Calculated properties

Ba2Mg4GaSn3 [P-4m2] (+0.5% uniaxial strain along [001]) was studied in v2-sregTM, where its density of states within about 0.2 eV of the Fermi level equals 0.379 states/eV per atom.

TlAgCdS2 [P2/c] (on the lattice of KAgCdS2) was studied in r2SCAN meta-GGA, where its electron effective mass equals 0.39 electron masses.

Nb1 Re1 Se4 [#6] was studied in rVV10, where its electron effective mass equals 0.67 electron masses.

Within HSE12s, Co1 Ti1 [#221] (remark: doubtful) is found to have a density of states within about 0.2 eV of the Fermi level of 0.317 states/eV per atom, a spin polarisation near the Fermi level of 53.05 % and a largest spin moment on one atom of 1.790 μB.

Al1 In1 Mg1 O6 Si1 [#146] was studied in HSE06 hybrid DFT, where its calculated smallest direct gap equals 5.603 eV and its hole mass (harmonic mean over directions) equals 1.992 m_e.

Within MEAM (force field), MnFe4Co15 [P4/mmm] is found to have a lowest optical phonon at the zone centre (negative if imaginary) of 65.05 cm⁻¹.

Al2 Ga2 Mg1 O8 Zn1 [#44] was studied in DFT (PBEsol), where its median energy of the optical transitions equals 10.57 eV.

Within HSE06 hybrid DFT, Mn1 O1 Zr3 [#63] is found to have a density of states within about 0.2 eV of the Fermi level of 0.333 states/eV per atom.